Computed values

rev-vdW-DF2 gives the band of the bend of SiH bonded to Cl and two Si (the lower in wavenumber of 2 such; one mode per cell) at the reacting site before the step Cl* + H* → HCl(g) (with both atoms from the first of two neighbouring top atoms that aren't dimerised (SiH-Cl and GeH-H); each site atom also has an outer H) on otherwise H-terminated Si(001)-2×1 (2.4 nm² per periodic cell) (remark: not checked against measurements) an IR band intensity per simulation cell (electric field along the surface normal) of 0.0 km/mol.
PBEsol gives the band of the O-H stretch of OH bonded to Si (one mode per cell) at the reacting site after the step O-H* + MoOCl4 → O-MoOCl3* + HCl on alpha-cristobalite SiO2 (101) surface carrying 4.9 × 10¹⁴ single silanols/cm² (1.6 nm² per periodic cell) (remark: not checked against measurements; the product may have lower forms) an IR band intensity per simulation cell (electric field along the surface normal) of 8.7 km/mol.